Calculated properties

crystal, symmetry, theory, result
MnNi5As, P4/mmm, r2SCAN, "electrons per atom (filled shells, Mn 3d) 5.6; band centre from the Fermi level (filled shells, Mn 3d) -2.68 eV; electrons per atom (filled shells, Ni 3d) 8.9; band centre from the Fermi level (filled shells, Ni 3d) -1.95 eV; electrons per atom (filled shells, As 4s) 1.6; band centre from the Fermi level (filled shells, As 4s) -12.60 eV"
rhombohedral HfMnO12S3, No. 161, r2SCAN+U, shear modulus 23.0 GPa; Young's modulus 61.9 GPa; Poisson ratio 0.34; density 3.36 g/cm³; hydrostatic bulk modulus 61.2 GPa; universal anisotropy index 5.5
Sc2Pd6B, R-3m, r2SCAN, resistivity times mean free path along worst axis 28.5 ×10⁻¹⁶ Ω m²
orthorhombic intermetallic Y3Pt4Sn4, No. 71, r2SCAN, states at the Fermi level per eV per atom of its element (Y 4d) 0.54; states at the Fermi level per eV per atom of its element (Pt 5d) 0.26; states at the Fermi level per eV per atom of its element (Sn 5s) 0.026; states at the Fermi level per eV per atom of its element (Sn 5p) 0.30